When K₃NbBr₂Cl₆ in C2/m is calculated with r²SCAN + SOC, the SOC-induced valence-band spin splitting is 0.00 meV, the coefficient α of the SOC-induced valence-band spin splitting is 0.00 eV Å, the magnitude of the conduction-band spin splitting is 0.00 meV and the conduction band spin splitting parameter α_c is 0.00 eV Å.